Within r²SCAN+rVV10, atomic H adsorbed on the clean GaP(110) surface (coverage of 0.80 nm⁻²) (remark: the gap nearly closes, so it's sensitive to the cell and method) is found to have a shortest bond length between an H atom of the adsorbate and an P atom of the surface of 1.41 angstrom.
atomic H adsorbed on the clean InP(110) surface (coverage of 0.68 nm⁻²) was studied in r²SCAN+rVV10, where its shortest bond length between an H atom of the adsorbate and an P atom of the surface equals 1.42 angstrom.